a-InGaZnO$_4$ cooled at a rate of 270 × 10¹² K/s, O atom (bonded to 2 In and 1 Ga; 3.56 Å from the defect) at interstitial H (charge -1; as a hydroxyl; nearest metals Zn at 2.6 Å, In at 2.6 Å, In at 2.7 Å, Ga at 3.0 Å and In at 3.4 Å) by LAK on r²SCAN geometries (remark: such values missed their lab check; a learned potential made the glass; metals trap two of the electrons, and in HSE06 such forms are almost never as stable as charge +1) -> quadrupole coupling C_Q of ¹⁷O 5.15 MHz